Computed values

r²SCAN gives Hf$_{6}$ON$_{2}$ in P$\bar{3}$1m, trigonal an O NQCC (absolute value) of 0.125 MHz, a highest-frequency O NQR line of 0.038 MHz, an EFG V$_{zz}$ (N) of -0.38 ×10²¹ V/m², a N quadrupolar asymmetry parameter η$_{Q}$ of 0.00, a N NQCC (absolute value) of 0.188 MHz and a highest-frequency N NQR line of 0.141 MHz.